Calculated properties

BaFe2Si2 in I4/mmm, (101) surface, 7.6 Å film
functional: HISS
D(E) averaged from about 0.2 eV below to about 0.2 eV above EF: 0.303 states/eV per atom
spin polarization around the Fermi energy: 73.46 %
maximum spin magnetic moment on a single atom: 2.939 Bohr magnetons

HfTa2MoC4 in C2/m
functional: PBEsol
mean atomic volume: 11 Å3/atom

Nb2Ir9Rh in P4/mmm
functional: PBEsol
elastic stiffness c33: 573.5 GPa
elastic stiffness c44: 254.3 GPa
polycrystalline Poisson's ratio ν (Hill average): 0.244

Na4InBr5, (100) film, about 14 Å thick ({310} on the underlying cubic axes), with Ag for the outermost Na
functional: r2SCAN
electron affinity: 3.2 eV

LaScZn2 in P4/mmm, neutral O interstitial, 32-atom supercell, referenced to the pure elements
functional: HSE06
remark: doubtful: it includes the strain energy of another functional's geometry
E_form: -4.4 eV

Ir3InAl2 in P4/mmm
functional: LDA
D(E) averaged from about 0.4 eV below to about 0.4 eV above EF: 0.252 states/eV per atom

lead sesquioxide in R-3, (11-20) surface plane, 8.6 Å thick film
functional: LDA
IP: 6.3 eV

TaTi5C4Si2 in P-3m1
functional: HSE06
D(E) averaged from about 0.4 eV below to about 0.4 eV above EF: 0.255 states/eV per atom